Calculated properties

r2SCAN+rVV10 predicts that the reaction Hf(NMe2)4 → Hf(NMe2)3* + NMe2* (Hf(NMe2)4 = tetrakis(dimethylamido)hafnium) at a full inhibitor layer of butanoic acid (bound by nPrCOOH → C4H7O2* + ½ H2; 6.1 per nm²), less one molecule per cell, on clean (111) surface of copper (slab cell with a surface area of 1.48 nm²) (remark: a surface atom is drawn up, over an unknown barrier; an unconfirmed saddle; the inhibitors move aside, over an unknown barrier) has a r‡(Hf–N) for the reacting atoms of 2.97 Å and a r‡(N–Cu) for the reacting atoms of 1.91 Å.